Calculated properties

orthorhombic OSn (Pmn21) by rVV10 → VRH shear modulus G 11.83 GPa, Young's modulus E in the Hill approximation 29.74 GPa, ΔE (vs. P4/nmm phase) 75.28 meV/atom